DFT results

* monoclinic HfZrS₂Se₂ (Cm), freestanding sheet, 3-layer-thick film: rVV10 valence band maximum below the vacuum level 5.95 eV
* orthorhombic mercury sulfide(100) surface (Pmn2₁), 15.3 Å thin film: HSEsol valence band maximum below the vacuum level 6.06 eV; vs measured: HgS (phase not stated): ionisation energy = 5.9 eV (photoelectric threshold)
* BaZrO3 (R-3c), (11-20) surface, 11.8 Å film: PBEsol valence band maximum below the vacuum level 5.98 eV
* HfTiSSe3 (C2/m), sheet, 2 layers: r2SCAN+D3(BJ)-ATM valence band maximum below the vacuum level 5.67 eV
* trigonal cadmium zinc selenide Cd₅ZnSe₆(10-10) surface (P31m), 12.8 Å thin film: LDA valence band maximum below the vacuum level 5.93 eV
* NaBaAgSnSe4 (I-4), (100) surface, 14.8 Å film: PBEsol+D3(BJ)+SOC valence band maximum below the vacuum level 5.26 eV
* orthorhombic potassium lithium oxide KLiO(001) surface (Cmce), 6.4 Å thin film: HLE16 valence band maximum below the vacuum level 4.31 eV
* Cd2Zn2S3Se (R3m), (11-20) surface, 4.0 Å film: r2SCAN valence band maximum below the vacuum level 6.21 eV
* orthorhombic In₃Ga₂PSb₄(100) surface (Imm2), 8.8 Å thin film: PBEsol valence band maximum below the vacuum level 4.55 eV
* PdN₂O₆, neutral vacancy on the N sublattice (V_N) in a sheet, 36 atoms per supercell: HSE06 (remark: doubtful) valence band maximum below the vacuum level 8.41 eV
* In2SnTeO8 (Cmmm), (010) surface, 7.0 Å film: r2SCAN+D3(BJ) valence band maximum below the vacuum level 7.90 eV
* monoclinic W₃Mo₂S₇Se₃ (Cm), freestanding sheet, 2-layer-thick film: HISS+SOC (remark: doubtful) valence band maximum below the vacuum level 5.16 eV